| formula | case | method | result |
|---|---|---|---|
| gaseous Pd(iPr-amd)2 | iPr-amd: N,N'-diisopropylacetamidinato | PBE0-D3(BJ) | Pd-N internuclear separation (center-ligand) 2.040 Å; intrinsic atomic orbital partial charge on the central palladium 0.66 e; Bader charge of the central Pd atom 0.73 e |
| gaseous Pd(acnac)2 | acnac: 4-methylamino-3-penten-2-onato | PBE0-D3(BJ) | Pd-N internuclear separation (center-ligand) 2.032 Å; Pd-O internuclear separation (center-ligand) 1.982 Å; intrinsic atomic orbital partial charge on the central palladium 0.80 e; Bader charge of the central Pd atom 0.89 e |